[r2SCAN meta-GGA] interstitial oxygen in amorphous indium gallium zinc oxide (In:Ga:Zn = 3:2:1), at a site where it rests at charge 0 as a peroxide ion, with O bonded to Ga at 1.93 Å, In at 2.28 Å, and O bonded to In at 2.25 Å (remark: a learned potential made the glass; not checked against measurements, and a related check on crystals missed; a single hole may be bound too weakly; one site in one model; a lower form of another sort isn't counted): transition level ε(2-/-) measured down from the CBM = 1.28 eV, transition level ε(2-/-) measured from the VBM = 0.16 eV
[HSE06 (relaxed in HSE06)] interstitial O in amorphous Ga-Zn oxide (Ga:Zn = 2:1), at a site where it rests at charge 0 as a peroxide ion, with O bonded to Ga at 1.94 Å, Ga at 1.96 Å, and O bonded to Ga at 1.89 Å, Zn at 2.33 Å (remark: a learned potential made the glass; not checked against measurements, and a related check on crystals missed; one site in one model): transition level ε(-/0) measured down from the CBM = 1.73 eV, transition level ε(2-/-) measured down from the CBM = 1.70 eV, transition level ε(2-/0) measured from the VBM = 1.12 eV, transition level ε(-/0) measured from the VBM = 1.10 eV, transition level ε(2-/-) measured from the VBM = 1.13 eV
[HSE06 hybrid DFT] peroxide defect (q = +2) formed by hole self-trapping in amorphous In-Ga oxide with In:Ga = 1:1, mean over sites at the top of the valence band (remark: a learned potential made the glass; not checked against measurements, and a related check on crystals missed): transition level ε(0/2+) measured down from the CBM = 1.60 eV, transition level ε(0/2+) measured from the VBM = 1.06 eV
[r2SCAN meta-GGA] O2 molecule at an interstitial site in amorphous InGaZnO with an In:Ga:Zn ratio of 2:1:1, at a site beside a void where it rests at charge 0 as a triplet O2 molecule, with O bonded to no metal, and O bonded to Zn at 2.49 Å (remark: a learned potential made the glass; not checked against measurements, and a related check on crystals missed; one site in one model; in a larger cell the conduction band may take its electrons; includes a lasting rearrangement of the glass): transition level ε(2-/-) measured down from the CBM = 0.54 eV